First-principles data

We ran optB88-vdW//r²SCAN+rVV10 on the reaction [C5H14NSi]* + HfCl4 → Cl* + [C5H14NSi]HfCl3* at a full inhibitor layer of (dimethylamino)trimethylsilane (bound by SiMe3(NMe2) → SiC5H14N* + ½ H2; 2.0 per nm²) on clean W(110) (1.48 nm² supercell) (remark: not checked against measurements; the top may be a constrained point on the way into the layer) and found that its transition-state energy (relative to the separated reactants) is 0.35 eV. When Ca-substituted polar orthorhombic HfO₂ with Ca on 3.12% of cation sites and 1.56% of the O sites vacant to compensate it (epitaxially strained to the (111) plane of the polar phase at +2% biaxial strain, in its own lowest-energy orientation, single Hf₃₁CaO₆₃ SQS) is calculated with DFT-LDA (remark: not checked against measurements), the shortest edge of the pseudocubic cell is 5.024 Å, the middle edge of the pseudocubic cell is 5.047 Å and the longest edge of the pseudocubic cell is 5.227 Å. We ran ωB97M-V without VV10//ωB97X-D3(BJ) on gaseous SiF2I (name: difluoroiodosilyl radical) (remark: not checked against measurements) and found that its mean static electronic polarizability is 9.32 Å³. We ran transition-state theory with Eckart tunneling on ωB97M-V//ωB97X-D3(BJ) on the bimolecular gas-phase abstraction step H + WF₅ → WF₄ + HF (remark: not checked against measurements; spin-contaminated; strong spin-orbit coupling is left out) and found that its log10 of the reaction probability per collision (100 °C, high-pressure limit) is -11.3, its log10 of the reaction probability per collision (200 °C, high-pressure limit) is -9.9, its log10 of the reaction probability per collision (300 °C, high-pressure limit) is -8.8 and its log10 of the reaction probability per collision (400 °C, high-pressure limit) is -8.0. We ran LAK on r²SCAN geometries on an O atom (neighbours Ga at 1.88 Å (which has 4 O), Zn at 1.91 Å (3 O), Zn at 1.99 Å (5 O); 3.06 Å from the defect) at an O vacancy (charge +1; the missing O was bonded to 1 In, 1 Ga and 1 Zn; nearest metals In at 1.9 Å, Zn at 2.0 Å, Ga at 2.6 Å, Ga at 3.7 Å and Ga at 3.9 Å) in a-InGaZnO (In:Ga:Zn = 1:2:1) (remark: a learned potential made the glass; this form is never the stable one in HSE06) and found that its net s spin on the atom (in its PAW sphere) is 0.008 electrons and its net p spin on the atom (in its PAW sphere) is 0.107 electrons. When phosphorus in an interstitial position (Pᵢ) in zinc-blende GeSi (ordered cell, defect charge +1, defect density 1e20 cm⁻³, scattering by free carriers not included) is calculated with HSE06 (partly with r²SCAN force constants) + T-matrix and Boltzmann transport (remark: the same calculation in r2SCAN missed its lab check on dopants that give free carriers; from a small supercell, whose images affect the defect strongly; the real, disordered material conducts heat much less well; rough, as an atom is too loosely held to be harmonic), the lattice thermal conductivity at 300 K (with only the defect's force-constant change, as if it had no mass) is 57.9 W/(m K). When an isolated neutral Rb–Nb atom pair (most stable electronic state found within the spin-unrestricted approach) is calculated with scalar-relativistic Hartree-Fock (remark: unlike r2SCAN's), the net number of unpaired spins (0.3 Å apart) is 0.00, the net number of unpaired spins (1.1 Å apart) is 4, the net number of unpaired spins (1.2 Å apart) is 4, the net number of unpaired spins (2 Å apart) is 6 and the net number of unpaired spins (2.8 Å apart) is 4. When an isolated neutral S–Fe atom pair (lowest electronic state found, relative to the separated-atom limit) is calculated with scalar-relativistic MP2 (remark: not checked against measurements), the interaction energy (1.1 Å apart) is 32.92 eV, the interaction energy (1.4 Å apart) is 5.635 eV, the interaction energy (1.5 Å apart) is 2.455 eV, the interaction energy (1.6 Å apart) is -0.010 eV and the interaction energy (1.8 Å apart) is -2.277 eV.